DFT results

## free-standing (110)-oriented anatase TiO$_2$ film (I41/amd, 12 cation layers thick), with 3 adsorbed H$_2$O per face in a 25 Å² surface unit cell
PBEsol on r2SCAN+rVV10 geometries results
remark: not checked against measurements; some molecules are loosely bound and turn easily; sensitive to the arrangement of H
vacuum-level difference ΔE$_{vac}$ between the two sides (absolute value): 0.05 eV

## a free-standing (110) film of 8 cation layers cut from tetragonal (P42/nmc) HfO2, indexed on a 3.6 × 3.6 × 5.2 Å cell, bare
PBEsol on r2SCAN+rVV10 geometries results
remark: not checked against measurements; it may have no barrier to the lower form; only metastable
vacuum-level difference ΔE$_{vac}$ between the two sides (absolute value): 0.06 eV

## slab model of the antipolar orthorhombic Pbca ZrO$_2$ (010) surface (free-standing, 6 cation layers), indexed with a = 10.1 Å, b = 5.3 Å, c = 5.1 Å, coverage of 2 HF per 51 Å² on each surface
LDA on r2SCAN+rVV10 geometries results
remark: not checked against measurements; sensitive to the arrangement of H
vacuum-level difference ΔE$_{vac}$ between the two sides (absolute value): 0.01 eV

## slab model of the antipolar orthorhombic Pbca Hf$_{0.5}$Zr$_{0.5}$O$_2$ (100) surface (free-standing, 6 cation layers), orientation given in the axes of a 10.0 × 5.2 × 5.1 Å cell, Hf planes alternating with Zr planes, 3 H$_2$O per surface, in-plane cell area 27 Å²
r2SCAN on r2SCAN+rVV10 geometries results
remark: not checked against measurements; some molecules are loosely bound and turn easily; sensitive to the arrangement of H
vacuum-level difference ΔE$_{vac}$ between the two sides (absolute value): 0.00 eV

## unsupported (11-20)-oriented slab of 8 cation layers from the P-3m1 hexagonal polymorph of La$_2$O$_3$, indexed with a = 3.9 Å, b = 3.9 Å, c = 6.1 Å, coverage of 4 H$_2$O per 41 Å² on each surface
r2SCAN on r2SCAN+rVV10 geometries results
remark: not checked against measurements; some molecules are loosely bound and turn easily; sensitive to the arrangement of H
vacuum-level difference ΔE$_{vac}$ between the two sides (absolute value): 0.18 eV